HfTa$_3$N$_4$ (Pm-3m, No. 221) | r²SCAN | formation energy per atom: -1.19 eV/atom
YInTe$_3$ (R3m, No. 160) | r2SCAN+rVV10 | formation energy per atom: -1.03 eV/atom
Li$_4$P$_2$O$_7$ (P-1, No. 2) | HSE06 | formation energy per atom: -2.47 eV/atom
Y$_2$GeP (Cmcm, No. 63) | HSE06 | formation energy per atom: -1.40 eV/atom
Hf$_4$IrAg (P4/mmm, No. 123) | r²SCAN | formation energy per atom: -0.42 eV/atom
AgCuHgSnTe$_4$ (I-4, No. 82) | r²SCAN | formation energy per atom: -0.19 eV/atom
Cd$_2$ZnO$_3$ (Imm2, No. 44) | r²SCAN | formation energy per atom: -1.31 eV/atom
La3SiN (Pnma) | PBEsol | formation energy per atom: -0.89 eV/atom
MoPd3 (Pmmn) | r²SCAN | formation energy per atom: -0.04 eV/atom
MnBe$_3$ (P4/mmm, No. 123) | r²SCAN | formation energy per atom: -0.11 eV/atom
Bi$_2$O$_2$S (I4/mmm, No. 139) | r2SCAN+rVV10 | formation energy per atom: -1.11 eV/atom
SrCu$_9$Ge$_4$ (I4/mcm, No. 140) | r²SCAN | formation energy per atom: -0.17 eV/atom
BaBe$_3$O$_4$ (P-62c, No. 190) | HSE06 | formation energy per atom: -2.81 eV/atom
RbY$_3$Te$_4$ (P6$_3$/mmc, No. 194) | r2SCAN+rVV10 | formation energy per atom: -1.60 eV/atom
Ca$_2$GaSnN (P4/mmm, No. 123) | HSE06 | formation energy per atom: -0.51 eV/atom
La$_2$PtZn (Fm-3m, No. 225) | r²SCAN | formation energy per atom: -0.72 eV/atom
Y2Pt2O7 (Fd-3m) | HSE06 | formation energy per atom: -2.10 eV/atom
LaPd$_2$Ge$_2$ (I4/mmm, No. 139) | r²SCAN | formation energy per atom: -0.89 eV/atom
NpBi$_3$ (I4/mmm, No. 139) | r²SCAN | formation energy per atom: -0.32 eV/atom
half-Heusler VRuSb | r2SCAN+rVV10 | formation energy per atom: -0.31 eV/atom
BaMg$_3$GeN$_4$ (Cm, No. 8) | r2SCANh | formation energy per atom: -0.80 eV/atom
InAlO3 (P63/mmc) | r2SCAN+rVV10 | formation energy per atom: -2.61 eV/atom
Ca$_3$Rh$_4$Sn$_4$ (I-43m, No. 217) | r²SCAN | formation energy per atom: -0.69 eV/atom
Sc2TiN3 (C2/m) | r²SCAN | formation energy per atom: -2.10 eV/atom
Zr$_3$Ga$_5$ (Cmcm, No. 63) | revTPSS | formation energy per atom: -0.73 eV/atom
MgIrIn$_2$ (Cmcm, No. 63) | r²SCAN | formation energy per atom: -0.32 eV/atom
Cu$_2$InAlS$_4$ (I-4, No. 82) | r2SCAN+rVV10 | formation energy per atom: -0.80 eV/atom
ScMg2Rh3 (P4/mmm) | r²SCAN | formation energy per atom: -0.71 eV/atom
Cs$_3$SnTe$_3$ (C2/c, No. 15) | r2SCAN+rVV10 | formation energy per atom: -1.07 eV/atom
Hf3Cu4Ge2 (P-62m) | r²SCAN | formation energy per atom: -0.48 eV/atom
Ca$_3$Hf$_2$O$_7$ (Cmc2$_1$, No. 36) | r²SCAN | formation energy per atom: -3.56 eV/atom
Na$_2$Mg$_5$Si$_4$O$_{14}$ (P-1, No. 2) | r2SCAN+U | formation energy per atom: -2.99 eV/atom